{"formula": "KInS2", "sg": "R-3m", "xc": "r²SCAN", "D_calc [g/cm^3]": 3.77}